When a (113) slab of tetragonal zirconium osmium platinum antimonide Zr2OsPtSb2 (#115) is calculated with GGA-PBEsol, the surface formation energy is 1.87 J/m2.
When the (100) surface of InAl2F7 (Pmc21) is calculated with r²SCAN (remark: may be polar), the surface formation energy is 1.72 J/m2.
We ran r²SCAN on the (112) surface of CuAl2-type Ta2Ni (I4/mcm) (no spin) and found that its surface formation energy is 2.91 J/m2.
We ran r²SCAN on a (210) slab of tetragonal lithium cadmium tin antimonide Li6Cd5SnSb4 (#82) and found that its surface formation energy is 0.46 J/m2.
When a (10-10) slab of hexagonal silver palladium oxide Ag2PdO3 (#185) is calculated with r²SCAN, the surface formation energy is 0.77 J/m2.
When a (010) slab of orthorhombic Cd5Ga2Sb2S5 (#44) is calculated with r2SCAN+rVV10, the surface formation energy is 0.52 J/m2.
When a (1-10) slab of triclinic Tl2MgNiAl4F18 (#2) is calculated with r²SCAN, the surface formation energy is 0.73 J/m2.
When a (11-1) slab of monoclinic PdSeS (#9) is calculated with r2SCAN+rVV10 (remark: may be polar), the surface formation energy is 0.93 J/m2.
We ran r²SCAN on a (211) slab of cubic Nb-Bi compound Nb7Bi (#200) and found that its surface formation energy is 2.17 J/m2.
When a (112) slab of orthorhombic tungsten cobalt boride WCoB (#62) (NSP calculation) is calculated with r²SCAN, the surface formation energy is 3.49 J/m2.
We ran r²SCAN on the (10-1) surface of Mg3TiVN5 (P21) and found that its surface formation energy is 1.83 J/m2.
We ran r2SCAN+rVV10 on a (211) slab of tetragonal CsAsTe (#114) (remark: perhaps lowered by a distortion) and found that its surface formation energy is 0.26 J/m2.
We ran r²SCAN on a (001) slab of orthorhombic magnesium ruthenium nitride MgRuN2 (#33) and found that its surface formation energy is 1.24 J/m2.
When the (100) surface of YMg5Al9C10 (Cm) is calculated with r²SCAN, the surface formation energy is 1.78 J/m2.
We ran r2SCAN+rVV10 on a (101) slab of monoclinic CuC2H6SeCl (#14) and found that its surface formation energy is 0.26 J/m2.
When a (100) slab of full-Heusler Ru2MnGe is calculated with r²SCAN, the surface formation energy is 2.59 J/m2.
We ran r2SCAN+rVV10 on the (023) surface of In2Te5(I) (Cc) (remark: may be polar) and found that its surface formation energy is 0.34 J/m2.
When a (31-1) slab of monoclinic titanium molybdenum carbide TiMoC2 (#12) is calculated with r²SCAN, the surface formation energy is 1.38 J/m2.
When a (201) slab of orthorhombic K3NaMg2Si2O8 (#29) is calculated with r2SCAN+rVV10 (remark: may be polar), the surface formation energy is 1.06 J/m2.
When a (301) slab of tetragonal terbium indium germanide Tb2InGe2 (#127) is calculated with r²SCAN, the surface formation energy is 0.97 J/m2.
We ran r2SCAN+rVV10 on the (01-12) surface of NdN (R3m) (remark: may be polar) and found that its surface formation energy is 1.09 J/m2.
When the (320) surface of ZnBeTe2 (Pna21) is calculated with r2SCAN+rVV10, the surface formation energy is 0.46 J/m2.
We ran r²SCAN on the (131) surface of Sc4Zr2SiS5 (C2/m) and found that its surface formation energy is 0.74 J/m2.
We ran r2SCAN+rVV10 on a (10-1) slab of monoclinic cadmium zinc bromide Cd3Zn5Br16 (#10) and found that its surface formation energy is 0.17 J/m2.